Within DFT (PBEsol), Pd2GeSi (P21) (+0.8% biaxial strain in the (001) plane) is found to have a mean atomic volume of 14.9 Å^3/atom. C11b MoSi2 (under biaxial strain of -1% in the (110) plane) was studied in DFT (PBE), where its perpendicular strain ε_⊥ along the (110) normal equals 0.346 %. Within MS2, TiNbSi4 (Amm2) is found to have a calculated electronic band gap of 0.00 eV. Within BLYP, LaBiGa2O6 (R3) is found to have an elastic-constant Debye temperature T_D of 380.4 K.